DFT results

HSE06-D3(BJ)//r²SCAN+rVV10 gives the reaction Si3H8 → SiH2(SiH3)* + SiH3* on bare Si(100), with buckled dimers (p(2×2)) (1.18 nm² cell) (remark: not checked against measurements) a reaction energy (from the separated reactants to the adsorbed products) of -3.06 eV. RPBE//r²SCAN+rVV10 gives the reaction HfCp2Cl2 → Hf(C5H5)Cl2* + C5H5* (HfCp2Cl2 = dichlorobis(cyclopentadienyl)hafnium) on clean (100)-oriented TiN surface (cell footprint 1.16 nm²) (remark: not checked against measurements) a reaction energy (from the separated reactants to the adsorbed products, with the surface annealed) of 0.50 eV. LAK on r²SCAN geometries predicts that an In atom (neighbours O at 2.08, 2.13, 2.14, 2.14 and 2.16 Å; nearest metal Ga at 3.12 Å; 4.3 Å from the defect) at an O vacancy (charge +1; the missing O was bonded to 1 In and 2 Ga; nearest metals Ga at 1.6 Å, Ga at 2.0 Å, In at 2.5 Å, Zn at 3.4 Å and Zn at 3.5 Å) in a-InGaZnO (In:Ga:Zn = 2:1:2) (remark: not checked against measurements; a learned potential made the glass; the structure isn't a minimum in HSE06; it may ionize in a larger cell; the isotropic part lacks core polarization; this form is never the stable one in HSE06) has an isotropic ¹¹⁵In hyperfine coupling of 67.5 MHz, a principal ¹¹⁵In hyperfine value (smallest in size) of 65.8 MHz, a principal ¹¹⁵In hyperfine value (middle in size) of 66.2 MHz and a principal ¹¹⁵In hyperfine value (largest in size) of 70.4 MHz. r²SCAN+rVV10 predicts that the band of the Si-Si stretch of SiH3 bonded to Si (mixed with the motion of the slab's own bonds; one mode per cell) at the reacting site after the step SiH4(g) → SiH3* + H* (at the two atoms of one dimer (bare Si and bare Si)) on clean Si0.75Ge0.25(001)-2×1 (2.4 nm² cell) (remark: not checked against measurements; this method's intensities are noisy on Si and Ge, and weak ones by twofold or more; the product may have lower forms) has an infrared intensity (per cell, field normal to the surface) of 0.3 km/mol. LAK gives HfBe5 (space group P6/mmm) (r2SCAN structure) a product ρλ of resistivity and mean free path (constant mean free path, along a) of 16.5 ×10⁻¹⁶ Ω m², a product ρλ of resistivity and mean free path (constant mean free path, along c) of 21.9 ×10⁻¹⁶ Ω m² and a product ρλ of resistivity and mean free path (constant mean free path, from the conductivity's mean over directions) of 18.0 ×10⁻¹⁶ Ω m². optB88-vdW//r²SCAN+rVV10 gives tricarbonyl(cycloheptatriene)molybdenum adsorbed on a full inhibitor layer of acetic acid (bound by AcOH → C2H3O2* + ½ H2; 7.4 per nm²) on pristine W(110) (cell footprint 1.48 nm²) (remark: not checked against measurements) a molecular adsorption energy (negative if bound) of -0.78 eV. DFT-r2SCAN gives a freestanding 1.07-nm-thick (0001)-oriented thin film of Ru (space group P6_3/mmc) (slab of 5 atomic layers, ordered O adlayer (7.9 atoms/nm²) on the top surface) a density of states at the Fermi level (per atom of the conductor) of 0.896 states/(eV atom). r²SCAN-D4/SMD//B3LYP-D4 gives Zn–O scission by HF2⁻(aq) in a cluster model of In, Ga, Zn or Sn oxide such as IGZO or ITO (Zn(OH)(H2O)2–OSn(OH)3) (3 additional explicit water molecules, 1 M etchant, pathway in which the metal first binds the incoming group) (remark: this method missed its lab check; includes the metal's uptake of water; the metal may hold too few waters; forms with a further bridge, which can be much lower, were left out) a Gibbs energy of the product complex relative to the separated reactants (25 °C) of -104.8 kJ/mol.